Task: estimate the r²SCAN result for B1 ZnO.
Answer: calculated band gap Eg 1.55 eV
In the lab, ZnO (phase not stated) shows a band gap of 3.35 eV (bulk, listed as optical band gap).

Q: What does r2SCANh give for Be8Ge8BiP15 in P1?
A: The calculated band gap Eg is 0.58 eV.

Task: estimate the HSE06+D3 result for BN in P63/mmc.
Answer: calculated band gap Eg 4.86 eV
In experiments on it, the band gap is 5.96 eV (hexagonal, indirect).

Task: estimate the HSE06 result for Cu3PO4 in P-3m1.
Answer: calculated band gap Eg 1.97 eV

Task: estimate the HSE06 result for La3BiSe3 in P213.
Answer: calculated band gap Eg 1.28 eV

Q: What does r2SCANh give for Y4Bi4PdSn7O28 in P1?
A: The calculated band gap Eg is 2.82 eV.

Q: What does HSE06 give for BaMg(CO3)2 in R-3c?
A: The calculated band gap Eg is 6.28 eV.

Q: What does r2SCAN+U give for AuTaWO6 in C2221?
A: The calculated band gap Eg is 1.35 eV.

Q: What does HSE06 give for BaCdH4 in Pnma?
A: The calculated band gap Eg is 3.49 eV.

Task: estimate the r²SCAN result for cinnabar-type HgSe.
Answer: calculated band gap Eg 1.36 eV
Experiment gives HgSe (F-43m) a band gap of 0.0 eV (zero-gap material).

Task: estimate the r²SCAN result for Na3GaSiO5 in Pna21.
Answer: calculated band gap Eg 4.02 eV

Task: estimate the r2SCAN+rVV10 result for Cs2Sc4O7 in Cmc21.
Answer: calculated band gap Eg 4.30 eV